{"formula": "gas-phase reaction SnCl(OH)3 → Sn(OH)3 + Cl", "xc": "r2SCAN-D4//PBE0-D3(BJ)", "bond dissociation enthalpy at 298 K [kJ/mol]": 356.9}
{"formula": "the gas-phase dissociative electron attachment e⁻ + CoCl2Br → CoClBr⁻ + Cl", "xc": "CCSD(T)//ωB97X-D3(BJ)", "remark": "not checked against measurements; some of this molecule's thresholds have a large triples correction", "thermochemical threshold energy at 0 K [eV]": -0.69}
{"formula": "wurtzite GaN", "sg": "P63mc", "case": "Sb on N's site, net spin 2 μB at charge +2 and 1 μB at charge +1", "xc": "HISS", "remark": "the spin is unsure; from an extrapolated curve; such barriers missed their lab check, and real ones can be far lower", "classical capture barrier from the configuration-coordinate curves (hole capture at charge +1) [eV]": 0.03}
{"formula": "reaction Ru(PhEt)* → Ru(cyclo[C(CHCH3)CHCHCHCHCH])* + H* on Ru(0001)", "case": "PhEt: ethylbenzene", "xc": "optB88-vdW//rev-vdW-DF2", "remark": "this method puts whole depositions too far uphill", "reaction energy (each species adsorbed separately) [eV]": -0.27}